Computed values

DFT (r2SCAN) run on CuNb(PO4)2 in P21/m, at 300 K finished: cubic forces at classical thermal displacements percent of harmonic = 13, four phonon percent of heat carrying phonons scattering = 20, tunnelling percent of conductivity = 9
DFT (r2SCAN) run on Mg2GeSe4 in Pnma, at 300 K finished: cubic forces at classical thermal displacements percent of harmonic = 18, four phonon percent of heat carrying phonons scattering = 6, tunnelling percent of conductivity = 9
r2SCAN+rVV10 run on FeIn2TeSe3 in P1, absolute temperature 300 K finished: cubic forces at classical thermal displacements percent of harmonic = 21, four phonon percent of heat carrying phonons scattering = 11, tunnelling percent of conductivity = 2
DFT (r2SCAN) run on NaCl-type TmN, absolute temperature 300 K finished: cubic forces at classical thermal displacements percent of harmonic = 11, four phonon percent of heat carrying phonons scattering = 13, tunnelling percent of conductivity = 0.00
DFT (r2SCAN) run on titanium vanadium nitride Ti7VN8 in Fm-3m, absolute temperature 300 K finished: cubic forces at classical thermal displacements percent of harmonic = 13, four phonon percent of heat carrying phonons scattering = 21
DFT (r2SCAN) run on Ta2Co in I4/mcm, at 300 K finished: cubic forces at classical thermal displacements percent of harmonic = 11, four phonon percent of heat carrying phonons scattering = 5, tunnelling percent of conductivity = 0.00
DFT (r2SCAN) run on cadmium oxide CdO in P3m1, absolute temperature 300 K finished: cubic forces at classical thermal displacements percent of harmonic = 26, four phonon percent of heat carrying phonons scattering = 18, tunnelling percent of conductivity = 4
DFT (r2SCAN) run on iron germanide Fe13Ge3 in Pm-3m, absolute temperature 300 K finished: cubic forces at classical thermal displacements percent of harmonic = 15, four phonon percent of heat carrying phonons scattering = 4